First-principles data

ThIrSb [F-43m] (gap: HSE06, wavelength: 589, thickness: 500) was studied in an independent-particle absorption spectrum with spin-orbit coupling (PBE, with HSE06's shift), where its calculated absorption onset offset E_onset − Eg including SOC equals 0.03 eV, its spread in the absorption edge across light polarizations with SOC equals 0.00 eV, its α_SOC(589 nm) equals 42.93 per μm, its solar cell efficiency limit η_max at 500 nm absorber thickness including spin-orbit interaction equals 28.9 %, its n(589 nm) with SOC equals 5.19 and its birefringence Δn at 589 nm including spin-orbit coupling equals 0.000.